Simulation summary

orthorhombic AgInHfS$_{4}$ (space group Imma), substitutional lead impurity at the indium site ($\mathrm{Pb_{In}}$), 1/4 substitution / r²SCAN / substitutional energy 1.26 eV
rhombohedral Ba$_{4}$IrO$_{6}$ (space group R$\bar{3}$c), substitutional rubidium impurity at the barium site ($\mathrm{Rb_{Ba}}$) (8-fold site), 1/16 substitution / r2SCAN+rVV10 (remark: doubtful: it includes the strain energy of another functional's geometry) / substitutional energy 2.71 eV
trigonal Mg$_{3}$Nb$_{6}$O$_{11}$ (space group P$\bar{3}$m1), substitutional strontium impurity at the magnesium site ($\mathrm{Sr_{Mg}}$) (4-fold site), 1/6 substitution / MS-B86bl (remark: doubtful: it includes the strain energy of another functional's geometry) / substitutional energy 0.58 eV
ε-FeSi (space group P213), Mo substituting for Si, 1 in 16 / PBEsol (remark: doubtful) / substitutional energy 2.02 eV
Ni3Ge2 (space group P2/c), Ga substituting for Ge (6-fold site), 1 in 12 / LDA (remark: doubtful: it includes the strain energy of another functional's geometry) / substitutional energy -0.40 eV
tetragonal CaFeNiSi$_{2}$ (space group I$\bar{4}$m2), substitutional chromium impurity at the iron site ($\mathrm{Cr_{Fe}}$), 1/5 substitution / HSE06 (remark: doubtful) / substitutional energy -3.01 eV
orthorhombic BaScCuTe$_{3}$ (space group Cmcm), substitutional lead impurity at the barium site ($\mathrm{Pb_{Ba}}$), 1/6 substitution / WC (remark: doubtful: it includes the strain energy of another functional's geometry) / substitutional energy 3.37 eV
triclinic Ga$_{3}$Al$_{5}$P$_{4}$As$_{4}$ (space group P1), substitutional silicon impurity at the gallium site ($\mathrm{Si_{Ga}}$) (site 3 of 3), 1/6 substitution / HSE06 (remark: doubtful: it includes the strain energy of another functional's geometry) / substitutional energy 1.82 eV
Cs2MnSnTe4 (space group P-1), Fe substituting for Mn, 1 in 4 / PET-OMat-S (machine-learned potential) / substitutional energy 0.89 eV
trigonal Nb$_{2}$C (space group P$\bar{3}$m1), substitutional bismuth impurity at the niobium site ($\mathrm{Bi_{Nb}}$), 1/18 substitution / r²SCAN / substitutional energy 4.22 eV
enargite-type Cu$_{3}$PSe$_{4}$, substitutional silver impurity at the copper site ($\mathrm{Ag_{Cu}}$) (site 1 of 2), 1/12 substitution / PBEsol / substitutional energy 0.21 eV
monoclinic Fe$_{3}$Co$_{2}$Pt$_{3}$Ni$_{4}$ (space group Pm), substitutional palladium impurity at the nickel site ($\mathrm{Pd_{Ni}}$) (next to 4 Fe, 5 Ni and 3 Pt), 1/8 substitution / HSE06 (remark: doubtful: it includes the strain energy of another functional's geometry) / substitutional energy -0.09 eV
rhombohedral LaIrAl$_{2}$ (space group R3m), substitutional cobalt impurity at the iridium site ($\mathrm{Co_{Ir}}$), 1/16 substitution / r2SCAN+rVV10 / substitutional energy 1.80 eV
monoclinic Hf$_{5}$Ti$_{2}$C$_{7}$ (space group C2/m), substitutional nitrogen impurity at the carbon site ($\mathrm{N_{C}}$) (site 2 of 4), 1/21 substitution / SG4 (remark: doubtful: it includes the strain energy of another functional's geometry) / substitutional energy -2.37 eV
cubic TiCr$_{2}$ (space group Fd$\bar{3}$m), substitutional tin impurity at the titanium site ($\mathrm{Sn_{Ti}}$), 1/8 substitution / LDA (remark: doubtful: it includes the strain energy of another functional's geometry) / substitutional energy 0.68 eV
tetragonal Cs$_{2}$HfBrI$_{5}$ (space group I4mm), substitutional rubidium impurity at the cesium site ($\mathrm{Rb_{Cs}}$), 1/8 substitution / r²SCAN / substitutional energy 0.30 eV